Calculated properties

ωB97M-V//r²SCAN+rVV10 predicts that the reaction ScCl3* → Sc vacancy + ScCl3(g) at a top Sc atom (originally bonded to 5 F) on ScF3(100) at its fivefold site (1.62 nm² cell) (remark: not checked against measurements; a state may be metastable; the vacancy's form may be peculiar to r2SCAN+rVV10) has a desorption energy of the etch product of 5.29 eV.
r²SCAN+rVV10 gives an inhibitor layer of (dimethylamino)trimethylsilane (bound by SiMe3(NMe2) + H* → SiC3H9* + C2H7N) on hydroxylated h-La2O3(0001) with 10.0 OH nm⁻² (1.20 nm² cell, 0.8 molecules per nm²) (remark: the slab has a lower form; this layer may not form) a highest occupied level of the slab (relative to vacuum) of -4.79 eV and a lowest unoccupied level of the slab (relative to vacuum) of -0.96 eV.